## FeCuSi2 (Pmn21)
GGA-PBEsol results
magnetic moment per atom: 0.2 μB per atom

## Na2Be3S4 (P-6m2), +2.4% biaxial strain in the (0001) plane, other dimensions held
GGA-PBEsol results
energy difference ΔE with respect to the unstrained lattice: 10.41 meV per atom
avg. in-plane stress (+ = tension): 3.476 GPa